Crystal & Symmetry & Case & Method & Remark & Result \\
\hline
rhombohedral Lu$_{4}$Hf$_{3}$O$_{12}$ & R-3 & - & HSE06 & - & theoretical band gap 6.04 eV \\
tetragonal Si$_{2}$BAs & I-42d & (1 0 0) slab & r2SCAN & - & surface energy 1.57 J m⁻² \\
Fe5Ge2 & C2/m & double counting: fixed, kelvin: 600 & r²SCAN+DMFT at 600 K with a fixed double counting, paramagnetic & - & E$_{g}$ (DMFT, paramagnetic) 0.0 eV; largest persistent on-site moment along one axis in the paramagnetic DMFT solution 1.66 Bohr magnetons; largest equal-time local moment along one axis in DMFT 2.26 Bohr magnetons \\
Bi2S3 & Pnma & - & the study of doping limits (r²SCAN+rVV10, against HSE06's band edges) & - & n-type dopability limit below the conduction-band minimum (CBM) 0.06 eV; p-type dopability limit above the valence band edge 0.53 eV; higher of the two doping limits, each measured into the gap from its band edge 0.53 eV \\
orthorhombic Zr$_{2}$Co$_{2}$Ga & Immm & (1 1 2) slab & r2SCAN & - & r2SCAN molecular adsorption energy of NH$_{3}$ -1.19 eV \\
hexagonal TmAgSn & P6$_{3}$mc & - & r²SCAN+rVV10 & - & mass density 9.67 g/cm^3; energy above the convex hull of competing phases -89 meV/atom; Fermi-level density of states 0.13 per eV per atom \\
Sc5Ge2Te2 & Cmce & - & r2SCAN & - & mass density 5.25 g/cm^3; energy above the convex hull of competing phases 30 meV/atom; cohesive energy of the solid 4.70 eV/atom; Fermi-level density of states 0.68 per eV per atom \\
triclinic OsMo$_{7}$Se$_{16}$ & P1 & - & r²SCAN+rVV10 & - & E$_{f}$ -0.63 eV/atom \\
Ag2CdGeTeSe3 & P1 & - & DD-r²SCANH with spin-orbit coupling & - & DD-r2SCANH minimum direct gap minus fundamental gap 0.00 eV \\
cubic Tl$_{3}$TaSe$_{4}$ & I-43m & - & a fit to the RPA's screening (on r²SCAN's bands) & - & screening parameter μ 1.16 Å⁻¹ \\
hexagonal Er$_{3}$Rh$_{2}$In$_{3}$ & P-62m & (20-21) slab & r2SCAN & - & surface energy 1.17 J m⁻² \\
trigonal FeGaTeO$_{6}$ & P-31c & - & HSE06 & - & theoretical minimum vertical gap between the valence and conduction bands 3.51 eV; mass density 6.12 g/cm^3; energy above the convex hull of competing phases 74 meV/atom \\
cubic ErAuPb & F-43m & - & r2SCAN & 4f moments left out & net magnetization 0.00 Bohr magnetons per atom \\
rhombohedral PtB & R-3m & (01-12) slab & r2SCAN & - & workfunction 5.21 eV \\
orthorhombic Bi$_{2}$SiO$_{5}$ & Cmc2$_{1}$ & - & r2SCAN & no self-trapped carrier was found & self-trapping energy E$_{ST}$ for electrons 0.00 eV; small electron polaron binding energy on a metal or metalloid site 0.00 eV \\
Bi3In5O12 & Ia-3d & - & r2SCAN & - & theoretical band gap 2.87 eV \\
orthorhombic MgV$_{4}$O$_{8}$ & Imm2 & - & HSE06 & - & theoretical band gap 2.11 eV \\
GaAl2P3 & Pmn21 & - & r2SCAN & - & mean atomic volume 20.5 Å^3/atom \\
trigonal Cr$_{5}$Si & P-3m1 & (10-12) slab & r2SCAN & - & workfunction 3.75 eV \\
BiAlTeO6 & P-31c & - & HSE06 & - & mean atomic volume 12.4 Å^3/atom \\
rhombohedral Sc$_{2}$BiSe & R-3m & - & r2SCAN & - & net magnetization 0.00 Bohr magnetons per atom \\
orthorhombic Ta$_{2}$Ge & Pnma & (2 1 0) slab & r2SCAN & - & workfunction 4.47 eV \\
Mo3Rh4 & Immm & - & r2SCAN & 56% if the elements aren't told apart & percentage area of the main crystallographic form in the equilibrium habit 33.2 % \\
tetragonal La$_{2}$MoO$_{5}$ & P4/m & - & r2SCAN & - & mass density 6.19 g/cm^3; energy above the convex hull of competing phases -4 meV/atom; cohesive energy of the solid 6.65 eV/atom \\